First-principles data

compound & space group & system & method & remark & result \\
\hline
V4CrFe3 & P4/mmm & neutral Va_V (8-fold site), 32-atom simulation cell & r²SCAN & doubtful & density of states within about 0.4 eV of the Fermi energy 0.763 states/eV per atom; spin polarisation of the electronic states near the Fermi level 9.45 %; total spin magnetic moment of the cell 8.139 μ_B; largest local magnetic moment (spin contribution) 1.917 μ_B \\
Sc8Hf2Zr & P-1 & Ta_Sc (next to 2 Hf, 9 Sc and 1 Zr), substitution level 1/24 & r²SCAN & - & density of states within about 0.4 eV of the Fermi energy 1.423 states/eV per atom \\
Ca2Pt4AgGa3 & P-4m2 & neutral Pt vacancy (site 3 of 3), 40-atom cell & PBEsol & - & density of states within about 0.4 eV of the Fermi energy 0.361 states/eV per atom \\
TaSi2 & P3212 & Bi substituting for Si, 1 in 18 & TPSS & - & density of states within about 0.4 eV of the Fermi energy 0.304 states/eV per atom \\
CaLaAl2Si2 & C2/m & - & BEEF-vdW & - & density of states within about 0.4 eV of the Fermi energy 0.469 states/eV per atom \\
YCr2O6 & P-31m & Ni_Cr, substitution level 1/6 & SCAN+rVV10 & - & density of states within about 0.4 eV of the Fermi energy 0.384 states/eV per atom; spin polarisation of the electronic states near the Fermi level 100 %; total spin magnetic moment of the cell 7 μ_B; largest local magnetic moment (spin contribution) 1.757 μ_B \\
Pd4NiCuSn2 & Pmmm & - & MS1 & - & density of states within about 0.4 eV of the Fermi energy 0.394 states/eV per atom \\
LaY2ScP4 & P2/m & Si_P (next to 1 La, 2 Sc and 3 Y), substitution level 1/16 & mBEEF & - & density of states within about 0.4 eV of the Fermi energy 0.187 states/eV per atom \\
Hf3TiPt6 & Amm2 & - & optPBE-vdW & - & density of states within about 0.4 eV of the Fermi energy 0.541 states/eV per atom \\
Pd6Cu5Ge & Immm & neutral Vac_Cu (next to 8 Pd), 24-atom simulation cell & LDA & - & density of states within about 0.4 eV of the Fermi energy 0.304 states/eV per atom \\
LaYRu2Pb2Si2 & P-1 & - & HSE06 & - & density of states within about 0.4 eV of the Fermi energy 0.296 states/eV per atom; E_mix (ref. LaRuPbSi and YRuPbSi, both P21/m) 7.892 meV atom⁻¹ \\
Y3TiFe8 & Cm & Zn substituting for Fe (site 2 of 4), 1 in 24 & r²SCAN & doubtful & density of states within about 0.4 eV of the Fermi energy 0.627 states/eV per atom; spin polarisation of the electronic states near the Fermi level -45.48 %; total spin magnetic moment of the cell 40.57 μ_B; largest local magnetic moment (spin contribution) 2.653 μ_B \\
LiIrPb2O6 & R3 & Pt_Li, substitution level 1/4 & WC & - & density of states within about 0.4 eV of the Fermi energy 0.421 states/eV per atom \\
Ag5Cu2 & I4/mmm & Mg_Ag (site 3 of 3), substitution level 1/25 & PBEsol & - & density of states within about 0.4 eV of the Fermi energy 0.281 states/eV per atom \\
WMoSi4C6 & P3m1 & Bi_Si (site 1 of 4), substitution level 1/16 & r²SCAN & - & density of states within about 0.4 eV of the Fermi energy 0.318 states/eV per atom \\
Ti6P2O & C2/m & - & WC & - & density of states within about 0.4 eV of the Fermi energy 0.664 states/eV per atom \\
Hf2Ir5Pt & Pbam & neutral Vac_Ir (site 1 of 3), 32-atom simulation cell & PBEsol & - & density of states within about 0.4 eV of the Fermi energy 0.688 states/eV per atom \\
B11 TiAu & P4/nmm & Al_Ti, substitution level 1/16 & r²SCAN+rVV10 & - & density of states within about 0.4 eV of the Fermi energy 0.556 states/eV per atom \\
LaNi2Ga & R-3m & Co substituting for Ni, 1 in 16 & SG4 & - & density of states within about 0.4 eV of the Fermi energy 0.712 states/eV per atom \\
Ta4MoSe10 & Cm & neutral Vac_Ta (site 1 of 4), 45-atom simulation cell & r²SCAN & - & density of states within about 0.4 eV of the Fermi energy 0.507 states/eV per atom \\
Ta2Mo2Se7Te & Pm & neutral Mo_Ta (next to 4 Se and 2 Te), 24-atom simulation cell & rVV10 & - & density of states within about 0.4 eV of the Fermi energy 0.558 states/eV per atom \\
Y5Ru2Au & Fmmm & - & optB88-vdW & - & density of states within about 0.4 eV of the Fermi energy 0.806 states/eV per atom \\
Ta2Sn3Se10 & P-1 & In substituting for Sn (site 1 of 2), 1 in 6 & BEEF-vdW & - & density of states within about 0.4 eV of the Fermi energy 0.299 states/eV per atom \\
SrPt2GaGe & P4/nmm & - & r²SCAN & - & density of states within about 0.4 eV of the Fermi energy 0.522 states/eV per atom \\